First-principles data

formula, space group, case, functional, cell volume per atom [Å^3/atom]
Hf2InC MAX phase, P63/mmc, at 8 GPa, TPSS, 16.6